DFT results

Li/Nb co-substituted wurtzite GaN with cation-site fractions of 12.5% Li and 12.5% Nb, fully relaxed Ga36Li6Nb6N48 supercell, one special quasi-random structure / DFT (r2SCAN) (remark: the same calculation in r2SCAN+rVV10 missed its lab check; the gap is narrow, which makes responses unsure) / electronic dielectric constant in the basal plane 6.28 / optical dielectric constant along the c-axis 6.72
AlN (aluminum nitride) (space group P6_3mc), ordered alloy with C substituting for 1 of 8 N atoms, wurtzite structure, neutral Al8N7C cell of symmetry Cm, in tension along [0001], other stresses relaxed / DFT (r2SCAN) (remark: the cell distorts with no load, and only one orientation of that was followed) / total magnetic moment of the 16-atom cell at a tensile strain of 0% 1 μ_B / total magnetic moment of the 16-atom cell at a tensile strain of 1% 1 μ_B / total magnetic moment of the 16-atom cell at a tensile strain of 2.5% 1 μ_B / total magnetic moment of the 16-atom cell at a tensile strain of 3.1% 1 μ_B
supported Cu_3 cluster on bare β-phase Si3N4(0001), most favorable lying-down configuration / r2SCAN+rVV10 (remark: the surface is metastable, as it has a lower form) / smallest Cu-Cu separation within the cluster 2.46 Å / shortest adsorbate–N(surface) distance 1.89 Å / Q_Bader of the cluster 0.70 e / cluster net spin magnetic moment from Hirshfeld analysis 1.5 μ_B / adhesion energy from a single-point free-cluster reference at the supported geometry (positive if bound) 7.57 eV
gaseous YBr2, name: yttrium dibromide / ωB97M-V//ωB97X-D3(BJ) / E(cation//cation) − E(cation//neutral) -0.10 eV / energy change of the anion on relaxation from the neutral geometry -0.20 eV
beta-MoSi2 (space group P6222), interstitial H, with the pure elements as reservoirs / hybrid DFT (HSE06) (remark: an unsure finite-size correction; not checked against measurements) / ΔHf (EF = E_VBM + Eg/2) 1.86 eV / lowest-formation-energy charge state at midgap 1 e / charge-state +1 formation energy (EF at the VB maximum) 1.59 eV
a single Ru adatom on Mo(110) / DFT (PBEsol) (remark: the same calculation in r2SCAN+rVV10 missed its lab check on barriers) / lowest hopping diffusion barrier 0.747 eV
reaction Co(iPr-dad)2(g) + SiHCl3(g) → CoSi(s) + 2 CH3CN(g) + C2H4(g) + 5 C2H2(g) + 2 H2(g) + 3 HCl(g) + 2 NH3(g), iPr-dad: 1,4-diisopropyl-1,4-diazabutadiene / ωB97M(2) with measured sublimation enthalpies and rev-vdW-DF2's formation energy of the solid (remark: the same calculation in ωB97M-V missed its lab check) / ΔH_rxn(298 K) 14.60 eV
bimolecular gas-phase exchange AlH(CH3)2 + BH3 → AlH2(CH3) + BH2CH3 / collision theory for hard spheres 5 Å across (remark: not checked against measurements; no saddle was found, and the real rate may be far lower; the pair may be trapped as a complex) / log10 of an upper bound on the high-pressure-limit rate coefficient in cm³ molecule⁻¹ s⁻¹ at 100 °C -9.2 / log10 of an upper bound on the high-pressure-limit rate coefficient in cm³ molecule⁻¹ s⁻¹ at 200 °C -9.1 / log10 of an upper bound on the high-pressure-limit rate coefficient in cm³ molecule⁻¹ s⁻¹ at 300 °C -9.1 / log10 of an upper bound on the high-pressure-limit rate coefficient in cm³ molecule⁻¹ s⁻¹ at 400 °C -9.1
monolayer Ga2S3 in the α-In2Se3 structure, relaxed from a polar start, fourfold metal below and sixfold above / DFT (r2SCAN) (remark: not checked against measurements) / lattice constant a 3.608 Å / distance between the top and bottom atomic planes 5.90 Å / height of the middle anion above the metals' mean 0.323 Å / out-of-plane 2D polarization (positive upward) -13.96 pC/m / electrostatic potential step ΔV (upper minus lower vacuum) -1.577 V
P-doped silica glass (PSG, atomic P/Si = 1/8, Si32P4O74 supercell), one Ar atom, single-cell bottleneck in a ring containing 11 silicon, 1 phosphorus and 12 oxygen atoms, center-to-nearest-atom distance 2.11 Å in the pristine glass, closest approach 2.59 Å between Ar and O / r2SCAN on r2SCAN+rVV10 geometries (remark: not checked against measurements; the glass is a bond-switching model) / permeation barrier (highest point on the lowest-barrier path through the glass, relative to the free gas) 1.23 eV / diffusion barrier (highest point on the lowest-barrier path through the glass, relative to the lowest-energy site) 1.32 eV
thermal ALD of NiSi2 on Si-terminated NiSi2(111) using Ni(acac)2 followed by Si2Cl6 and then H2, doses: 10 Pa for 2 s then 100 Pa for 10 s then 100 Pa for 10 s, with 5 s purges, acac: acetylacetonate / a mean-field microkinetic model on rev-vdW-DF2 (worse than guessing on published processes) (remark: this model missed its lab check; the model has no sink for the precursor's carbon, so any that stays limits growth; some by-products' volatility is assumed; saturation is unsure, as dense layers rebuild the surface; no growth of NiSi2, with solid SiO2 favoured; that may be false, as this functional puts deposition too far uphill) / net Ni GPC at 200 °C 0.00 atoms/nm² / net Si GPC at 200 °C 0.00 atoms/nm²
Zn replacing B next to a vacant N site in a free-standing h-BN monolayer / rev-vdW-DF2 (remark: not checked against measurements) / E_bind for neutral defects (energy cost of separating the pair) 6.51 eV
In-Zn-O in the amorphous phase (In:Zn at. ratio 1:1), H atom (neighbours In at 1.83 Å (which has 4 O), In at 1.98 Å (5 O); nearest O at 2.44 and 2.54 Å) at an O vacancy holding two H (charge 0; as two H on metals; the missing O was bonded to 4 In; nearest metals In at 2.1 Å, In at 2.1 Å, In at 2.3 Å, In at 2.5 Å and In at 3.5 Å) / DFT (r2SCAN) (remark: such values missed their lab check, which had only other elements; a learned potential made the glass; includes a lasting rearrangement of the glass) / ²H quadrupole coupling constant C_Q 0.065 MHz / electric field gradient asymmetry parameter 0.13
reaction NH3* + Cl* → NH2* + HCl* on Si-terminated CoSi2(111) / harmonic transition-state theory on rev-vdW-DF2 (remark: this method missed its lab check on barriers; a lower minimum lies just before the saddle) / log10 of the forward rate constant in s⁻¹ at 200 °C, per site at unit coverages 3.0 / log10 of the forward rate constant in s⁻¹ at 300 °C, per site at unit coverages 4.8 / log10 of the forward rate constant in s⁻¹ at 400 °C, per site at unit coverages 6.1
pair of neutral Si and Mo atoms in vacuum, pair energy minus the sum of the isolated-atom energies, lowest state found / scalar-relativistic MP2 (remark: not checked against measurements) / two-body interaction energy at 0.25 Å separation 6585.9 eV / two-body interaction energy at 0.3 Å separation 4301.5 eV / two-body interaction energy at 0.35 Å separation 2975.4 eV / two-body interaction energy at 0.4 Å separation 2145.1 eV / two-body interaction energy at 0.45 Å separation 1551.8 eV / two-body interaction energy at 0.5 Å separation 1127.7 eV
ZrO2 (space group Pca21), Ir on Zr's site / r2SCAN with HSE06 band edges (remark: spin-orbit coupling matters here, and is left out; less sure for a partly filled d or f shell; the host's gap may be too narrow) / (3-/-) charge transition level above the VBM 3.85 eV / (3-/-) charge transition level below the CBM 1.65 eV
aqueous-phase conversion of [GeCl3(OH)2]⁻ to [GeCl3(OH)3]²⁻ that consumes H2O and liberates H⁺ / ωB97M-V/SMD//B3LYP-D4 with no outer waters and a literature proton hydration energy (remark: this method missed its lab check; the method's mean absolute error on like measurements is 4.1 log units) / −log₁₀ Ka (T = 25 °C) 11.1 / standard reaction Gibbs energy at 25 °C 63.6 kJ mol⁻¹
N on O's site in amorphous Ga-Zn oxide (Ga:Zn = 5:1), at an O site originally bonded to Ga at 1.81 Å, Ga at 1.84 Å, Zn at 2.08 Å, Fermi level at the conduction band minimum, against ½N2 and ½O2 / DD-PBE0 (remark: a learned potential made the glass; not checked against measurements, and a related check on crystals missed; one site in one model) / ΔEf (charge +1) 7.13 eV / ΔEf (charge -1) 2.73 eV
solid Ni(C14H23)2 (C14H23 has SMILES CC(C)c1cc(C(C)C)c(C(C)C)[cH-]1), molecular crystal, space group P-1, Z = 1 in the primitive cell / rev-vdW-DF2 (remark: this method missed its lab check on differences between like compounds) / ZPE correction to the sublimation energy -3.0 kJ mol⁻¹
amorphous SiO2 with 4.1 OH/nm², reaction O-H* + HfCp(NMe2)3 → O-Hf(C5H5)(NMe2)2* + HNMe2 (HfCp(NMe2)3 = (cyclopentadienyl)tris(dimethylamido)hafnium) at a full inhibitor layer of 1,2,4-triazole (bound by triazole + OH* → C2H2N3* + H2O; 3.4 per nm²), 1.45 nm² supercell, gas pressure 10 Pa / transition-state theory on optB88-vdW//r2SCAN+rVV10 (remark: not checked against measurements; a spectator ligand has slipped on or left its metal; from a constrained structure, not a true saddle; one patch of a glass that a learned potential made; the slab has a lower form; with estimated vibrations) / log10 of the net rate per site in s⁻¹ at 150 °C, ignoring competing reactions -14.4 / log10 of the net rate per site in s⁻¹ at 250 °C, ignoring competing reactions -12.6 / log10 of the net rate per site in s⁻¹ at 350 °C, ignoring competing reactions -11.4
Ga_i in a-SiN:H ([H] = 20 at.%), EF at midgap / DFT (r2SCAN) (remark: not checked against measurements; the glass is a bond-switching model; the guest binds to a flaw of the glass in some cells) / ground-state charge state 1 e
Al(C2H5)2F adsorbed on NiAl(110) exposing both Al and Ni atoms / optB88-vdW//rev-vdW-DF2 (remark: the same calculation in rev-vdW-DF2 missed its lab check on binding energies) / adsorption Gibbs free energy ΔG_ads(T, p) at T = 200 °C and p = 10 Pa, harmonic approximation -0.20 eV / adsorption Gibbs free energy ΔG_ads(T, p) at T = 300 °C and p = 10 Pa, harmonic approximation 0.08 eV / adsorption Gibbs free energy ΔG_ads(T, p) at T = 400 °C and p = 10 Pa, harmonic approximation 0.35 eV
Os (space group P6_3/mmc), unsupported nanowire of diameter 0.73 nm with its axis along [0001], made, 13-atom repeat unit / RPBE on rescaled r2SCAN geometries (remark: functionals differ widely on its moments) / Fermi-level DOS per atom 1.82 states/(eV atom)
Al-Ca compound Al4Ca (space group I4/mmm), aluminum atoms randomly occupying calcium lattice sites, concentration 30% on the calcium sublattice, 6.0 per 100 sites overall / DFT (PBEsol) (remark: the lattice partly rebuilt itself on relaxing; a cell changed shape, which a film might not allow) / Fermi-level DOS per atom 0.41 states/(eV atom)